Computed values

| formula | space group | case | functional | remark | result |
|---|---|---|---|---|---|
| ScZrIn | P63/mmc | (10-10) surface, 8.6 Å film | DFT (r2SCAN) | - | average nearest-neighbor distance 2.893 Å; slab thickness d between the centres of the outermost atoms 7.281 Å; minimum nearest-neighbour distance 2.874 Å |
| La2Au4GaSi3 | P-4m2 | - | r²SCAN+rVV10 | - | DOS near EF (about ±0.4 eV) 0.333 states/eV per atom |
| TaZr3S8 | R-3m | Nb-on-Ta substitution, substituted fraction x = 1/4 | r²SCAN+D3(BJ) | - | DOS near EF (about ±0.4 eV) 0.322 states/eV per atom |
| MoTa4Si3C8 | P3m1 | Ge-on-C substitution (site 4 of 8), substituted fraction x = 1/24 | DFT (r2SCAN) | - | DOS near EF (about ±0.4 eV) 0.344 states/eV per atom |
| Al3RhNb2 | P63/mmc | - | MS-B86bl | - | volume per atom 15.5 Å³ per atom |
| (1 0 0)-oriented In3Mg8 surface | C2/m | film 14.4 angstroms in thickness | DFT (LDA) | doubtful: it includes the strain energy of another functional's geometry | surface energy 0.81 J m⁻² |
| scandium(III) selenide | P-3m1 | 2D form, 1 monolayer | r²SCAN+D3(BJ) | - | CBM depth below vacuum 4.87 eV |
| InAu3Sb2 | I4/mmm | - | SOGGA | - | DOS near EF (about ±0.2 eV) 0.420 states/eV per atom |